{"formula": "CuPd3Pt2", "sg": "#123", "case": "+1.6% uniaxial strain along [100], other dimensions held", "xc": "PET-OMat-S (machine-learned potential)", "energy relative to the unstrained structure [meV atom⁻¹]": 3.169, "longitudinal stress in uniaxial tension (+) or compression (−) [GPa]": 4.118}
{"formula": "Ga4CoSc5", "sg": "#123", "case": "-3% biaxial strain in the (001) plane, other dimensions held", "xc": "SevenNet-0 (machine-learned potential)", "energy relative to the unstrained structure [meV atom⁻¹]": 18.91, "mean in-plane normal stress in the tension-positive convention [GPa]": -5.854}
{"formula": "Ni2Ce3B2N3", "sg": "#139", "case": "-1% biaxial strain in the (001) plane", "xc": "PET-OMat-S (machine-learned potential)", "energy relative to the unstrained structure [meV atom⁻¹]": 2.450, "mean in-plane normal stress in the tension-positive convention [GPa]": -3.120}
{"formula": "ScICl", "sg": "P1", "case": "+0.75% biaxial strain in the (001) plane", "xc": "rev-vdW-DF2", "energy relative to the unstrained structure [meV atom⁻¹]": 0.524, "mean in-plane normal stress in the tension-positive convention [GPa]": 0.497}
{"formula": "scheelite-type VLuO4", "sg": "#88", "case": "+1.6% uniaxial strain along [100]", "xc": "PET-OMat-S (machine-learned potential)", "energy relative to the unstrained structure [meV atom⁻¹]": 1.497, "longitudinal stress in uniaxial tension (+) or compression (−) [GPa]": 2.629}
{"formula": "TlNO2", "sg": "#152", "case": "+2.4% biaxial strain in the (0001) plane, other dimensions held", "xc": "SG4", "energy relative to the unstrained structure [meV atom⁻¹]": 1.637, "mean in-plane normal stress in the tension-positive convention [GPa]": 1.060}
{"formula": "h-BN", "sg": "P63/mmc", "case": "-3.6% uniaxial strain along [1-100], other dimensions held", "xc": "r²SCAN+rVV10", "energy relative to the unstrained structure [meV atom⁻¹]": 35.48, "longitudinal stress in uniaxial tension (+) or compression (−) [GPa]": -36.21}
{"formula": "Zn6S3Se2Te", "sg": "#160", "case": "+3% shear strain between [0001] and [1-100]", "xc": "PET-OMat-S (machine-learned potential)", "energy relative to the unstrained structure [meV atom⁻¹]": 1.518, "σ_shear [GPa]": 0.709}
{"formula": "beta-HgS", "sg": "#216", "case": "+1.5% biaxial strain in the (001) plane, other dimensions held", "xc": "DFT-r2SCAN", "energy relative to the unstrained structure [meV atom⁻¹]": 4.127, "mean in-plane normal stress in the tension-positive convention [GPa]": 1.696}
{"formula": "BeO", "sg": "P42/mnm", "case": "-2% uniaxial strain along [100]", "xc": "Tersoff (force field)", "remark": "doubtful: the cell isn't fully relaxed", "energy relative to the unstrained structure [meV atom⁻¹]": 3.719, "longitudinal stress in uniaxial tension (+) or compression (−) [GPa]": -7.100}
{"formula": "K4OBr2", "sg": "I4/mmm", "case": "+1% uniaxial strain along [110]", "xc": "DFT-PBEsol", "energy relative to the unstrained structure [meV atom⁻¹]": 0.173, "longitudinal stress in uniaxial tension (+) or compression (−) [GPa]": 0.211}
{"formula": "Be3Hg2Se3Te2", "sg": "#8", "case": "+2% uniaxial strain along [010]", "xc": "SevenNet-0 (machine-learned potential)", "energy relative to the unstrained structure [meV atom⁻¹]": 1.392, "longitudinal stress in uniaxial tension (+) or compression (−) [GPa]": 0.916}
{"formula": "Cd4Pd2GaAl", "sg": "P-6m2", "case": "+1.2% biaxial strain in the (0001) plane", "xc": "DFT-PBEsol", "remark": "doubtful", "energy relative to the unstrained structure [meV atom⁻¹]": 2.935}
{"formula": "Al2InScCu4S4Se4", "sg": "#5", "case": "+1% biaxial strain in the (100) plane", "xc": "DFT-r2SCAN", "energy relative to the unstrained structure [meV atom⁻¹]": 1.339, "mean in-plane normal stress in the tension-positive convention [GPa]": 1.147}
{"formula": "Mo3V2Nb4", "sg": "#164", "case": "-1% biaxial strain in the (0001) plane", "xc": "DFT-r2SCAN", "remark": "doubtful", "energy relative to the unstrained structure [meV atom⁻¹]": 1.924}
{"formula": "PdV5", "sg": "#123", "case": "-0.8% biaxial strain in the (001) plane", "xc": "CHGNet 0.3.0 (machine-learned potential)", "energy relative to the unstrained structure [meV atom⁻¹]": 0.684, "mean in-plane normal stress in the tension-positive convention [GPa]": -1.027}
{"formula": "β-WO3", "sg": "#60", "case": "+1.2% uniaxial strain along [001]", "xc": "DFT-PBEsol", "energy relative to the unstrained structure [meV atom⁻¹]": 0.046, "longitudinal stress in uniaxial tension (+) or compression (−) [GPa]": 0.021}
{"formula": "Pb5S2Se2Te", "sg": "#12", "case": "-2.25% uniaxial strain along [010]", "xc": "PET-OMAD-S (machine-learned potential)", "energy relative to the unstrained structure [meV atom⁻¹]": 5.996, "longitudinal stress in uniaxial tension (+) or compression (−) [GPa]": -3.138}
{"formula": "PtCu3", "sg": "Pm-3m", "case": "+3% uniaxial strain along [110], other dimensions held", "xc": "MEAM (force field)", "energy relative to the unstrained structure [meV atom⁻¹]": 7.610, "longitudinal stress in uniaxial tension (+) or compression (−) [GPa]": 6.057}
{"formula": "Na2SeS", "sg": "#186", "case": "-0.8% biaxial strain in the (10-10) plane", "xc": "DFT (LDA)", "energy relative to the unstrained structure [meV atom⁻¹]": 0.675, "mean in-plane normal stress in the tension-positive convention [GPa]": -0.440}
{"formula": "chalcopyrite GaAgS2", "sg": "#122", "case": "+1% uniaxial strain along [100]", "xc": "SOGGA11", "energy relative to the unstrained structure [meV atom⁻¹]": -10.68, "longitudinal stress in uniaxial tension (+) or compression (−) [GPa]": -0.019}
{"formula": "ZrSnSi2O8", "sg": "I-4", "case": "+3% biaxial strain in the (001) plane", "xc": "rigid-ion Morse (force field)", "energy relative to the unstrained structure [meV atom⁻¹]": 28.06, "mean in-plane normal stress in the tension-positive convention [GPa]": 13.87}
{"formula": "Zn7Ta", "sg": "#225", "case": "+3% uniaxial strain along [111]", "xc": "DFT-PBEsol", "remark": "doubtful", "energy relative to the unstrained structure [meV atom⁻¹]": 5.055}
{"formula": "Mg2SiO4", "sg": "#164", "case": "-2.4% biaxial strain in the (0001) plane", "xc": "PET-MAD-S 1.6 (machine-learned potential)", "energy relative to the unstrained structure [meV atom⁻¹]": 9.834, "mean in-plane normal stress in the tension-positive convention [GPa]": -6.572}
{"formula": "Ca2NCl", "sg": "#166", "case": "+1.5% shear strain between [1-100] and [11-20]", "xc": "DFT (LDA)", "energy relative to the unstrained structure [meV atom⁻¹]": 0.649, "σ_shear [GPa]": 0.773}
{"formula": "SnGe3Si10", "sg": "#160", "case": "+2% biaxial strain in the (0001) plane", "xc": "PET-OMat-S (machine-learned potential)", "energy relative to the unstrained structure [meV atom⁻¹]": 8.900, "mean in-plane normal stress in the tension-positive convention [GPa]": 3.176}
{"formula": "Ga5InP6", "sg": "#25", "case": "+2.25% shear strain between [100] and [010]", "xc": "PET-OMat-S (machine-learned potential)", "energy relative to the unstrained structure [meV atom⁻¹]": 1.095, "σ_shear [GPa]": 0.700}
{"formula": "Cs2KTiF6", "sg": "Fm-3m", "case": "-1.5% biaxial strain in the (111) plane", "xc": "PET-OMat-S (machine-learned potential)", "energy relative to the unstrained structure [meV atom⁻¹]": 1.286, "mean in-plane normal stress in the tension-positive convention [GPa]": -0.722}
{"formula": "Al4Cr3", "sg": "#139", "case": "-2.4% biaxial strain in the (001) plane", "xc": "DFT-PBEsol", "energy relative to the unstrained structure [meV atom⁻¹]": 11.71, "mean in-plane normal stress in the tension-positive convention [GPa]": -5.862}
{"formula": "GaSc5N6", "sg": "#12", "case": "+1% biaxial strain in the (001) plane", "xc": "PET-MAD-S 1.6 (machine-learned potential)", "energy relative to the unstrained structure [meV atom⁻¹]": 3.187, "mean in-plane normal stress in the tension-positive convention [GPa]": 4.546}
{"formula": "InZr2N", "sg": "#194", "case": "-0.8% biaxial strain in the (0001) plane", "xc": "SevenNet-0 (machine-learned potential)", "energy relative to the unstrained structure [meV atom⁻¹]": 0.730, "mean in-plane normal stress in the tension-positive convention [GPa]": -0.829}
{"formula": "In2F3", "sg": "#12", "case": "+1.5% biaxial strain in the (001) plane", "xc": "SevenNet-l3i5 (machine-learned potential)", "energy relative to the unstrained structure [meV atom⁻¹]": 1.168, "mean in-plane normal stress in the tension-positive convention [GPa]": 0.605}